DFT-HSE06 run on monoclinic HfO2 (space group P21/c, #14), H–W defect pair (H_i–W_Hf), charge -1, spin 1, about C1 symmetry, nucleus: O with 1 W at 2.01 Å and 2 Hf at 2.01 to 2.08 Å, 2.01 Å from the atom with the most spin finished: ¹⁷O HFC principal value Aii (lowest in magnitude) = -2.38 MHz, principal component of A(¹⁷O) with the second-largest magnitude = -4.62 MHz, oxygen-17 hyperfine interaction tensor eigenvalue farthest from zero = 5.10 MHz, core correction A1c to the ¹⁷O Fermi-contact hyperfine coupling = 2.69 MHz